Computed values

Task: estimate the DFT-PBEsol result for a single Ru adatom at an A step (with a square microfacet) of Ru(0001).
Answer: distance to the nearest Ru atom at the step's foot 2.45 Å, adatom Bader charge at the step's foot -0.04 e and Hirshfeld local magnetic moment magnitude at the bottom of the step 0.00 μ_B